First-principles data

Q: What does DFT-HSE06 give for the (11$\bar{2}$0) facet of trigonal ordered Sc$_{0.5}$Al$_{0.5}$N (P3m1) (5.0-Å-thick slab)?
A: The IP is 4.89 eV.

Q: What does DFT-PBEsol give for the (100) surface of HfSnO4 (Cmmm) (10.2 Å film)?
A: The IP is 7.31 eV.